Calculated properties

- CsCl-type rhodium aluminide: r2SCAN meta-GGA density 8.17 g/cm³, cohesive energy 5.68 eV/atom, states at Fermi level 0.22 per eV per atom; vs measured: density = 8.1 g/cm³ (X-ray)
- tetragonal Ni2LaP2 [I4/mmm]: r2SCAN meta-GGA density 6.60 g/cm³, energy above competing phases 14 meV/atom, cohesive energy 5.06 eV/atom, states at Fermi level 0.61 per eV per atom
- low-cristobalite gallium orthophosphate: r2SCAN+D4 density 3.41 g/cm³, energy above competing phases 13 meV/atom; vs measured: density = 3.26 g/cm³ (orthorhombic (pseudotetragonal), metastable modification, X-ray density)
- monoclinic Pt2LaBa [P2_1/m]: r2SCAN meta-GGA density 10.05 g/cm³, energy above competing phases 4 meV/atom, cohesive energy 5.41 eV/atom, states at Fermi level 0.51 per eV per atom
- monoclinic vanadia [C2/m]: r2SCAN+rVV10 density 3.24 g/cm³, energy above competing phases 42 meV/atom, cohesive energy 5.91 eV/atom; vs measured: V2O5 (Pmmn): cohesive energy = 5.56 eV per atom; V2O5 (orthorhombic, Pmmn): density = 3.35 g/cm³ (theoretical density)
- tetragonal PdRhFe2 [I4/mmm]: r2SCAN meta-GGA density 9.81 g/cm³, energy above competing phases 82 meV/atom, cohesive energy 4.83 eV/atom, states at Fermi level 0.79 per eV per atom
- TlClO3 [R3m], no spin: r2SCAN+rVV10 density 5.86 g/cm³, cohesive energy 2.84 eV/atom; vs measured: TlClO3 (trigonal, R3m): density = 5.5 g/cm³
- cubic TaK3Se4 [I-43m]: r2SCAN+rVV10 density 4.07 g/cm³, energy above competing phases 28 meV/atom, cohesive energy 4.04 eV/atom
- MnFe2As [Fm-3m]: r2SCAN meta-GGA density 8.58 g/cm³, energy above competing phases 316 meV/atom, cohesive energy 3.76 eV/atom, states at Fermi level 0.54 per eV per atom
- cubic AlTc2Hf [Fm-3m]: DFT (PBEsol) density 10.88 g/cm³, states at Fermi level 1.07 per eV per atom
- tetragonal Be3Cu2Os [P4/mmm]: r2SCAN meta-GGA density 9.44 g/cm³, cohesive energy 4.64 eV/atom, states at Fermi level 0.32 per eV per atom
- tetragonal AuK2 [I4/mmm]: DFT (PBE) density 3.50 g/cm³, energy above competing phases 8 meV/atom, cohesive energy 1.79 eV/atom, states at Fermi level 0.53 per eV per atom
- orthorhombic PtBaAs2 [Cmcm]: r2SCAN meta-GGA density 8.52 g/cm³, energy above competing phases 27 meV/atom, cohesive energy 4.33 eV/atom, states at Fermi level 0.32 per eV per atom
- K4HgSb2 [R-3m]: r2SCAN+rVV10 density 3.28 g/cm³, energy above competing phases -37 meV/atom, cohesive energy 1.98 eV/atom
- monoclinic bismuth diselenide [C2/m]: r2SCAN+rVV10 density 7.00 g/cm³, energy above competing phases 123 meV/atom, cohesive energy 2.89 eV/atom
- hexagonal WNb2BaSe6 [P-6]: r2SCAN meta-GGA density 6.34 g/cm³, cohesive energy 5.01 eV/atom
- Y4NbTe5 [I4/m]: r2SCAN meta-GGA density 6.32 g/cm³, energy above competing phases 314 meV/atom, cohesive energy 4.61 eV/atom, states at Fermi level 0.60 per eV per atom
- monoclinic RbSbBr6 [C2/c]: r2SCAN+rVV10 density 4.42 g/cm³, energy above competing phases -29 meV/atom, cohesive energy 2.47 eV/atom
- rhombohedral Be2Ni3Si2 [R-3m]: r2SCAN meta-GGA density 5.69 g/cm³, energy above competing phases 14 meV/atom, cohesive energy 4.86 eV/atom, states at Fermi level 0.27 per eV per atom
- orthorhombic AgAsS2 [Cmc2_1]: r2SCAN+rVV10 density 4.74 g/cm³, energy above competing phases 78 meV/atom, cohesive energy 3.20 eV/atom; vs measured: AgAsS2 (smithite, C2/c): density = 4.88 g/cm³ (directly measured on mineral)
- Ru2InGa3 [C2]: r2SCAN meta-GGA density 9.61 g/cm³, energy above competing phases 113 meV/atom, cohesive energy 4.19 eV/atom
- tetragonal AlNbAs [P4/nmm]: r2SCAN meta-GGA density 6.20 g/cm³, cohesive energy 4.71 eV/atom, states at Fermi level 0.426 per eV per atom
- cubic AlZrOs2 [Fm-3m]: DFT (PBE) density 13.08 g/cm³, energy above competing phases 73 meV/atom, cohesive energy 7.02 eV/atom, states at Fermi level 0.86 per eV per atom
- rhombohedral IrTlNa2F6 [R3]: r2SCAN meta-GGA density 6.31 g/cm³, cohesive energy 3.90 eV/atom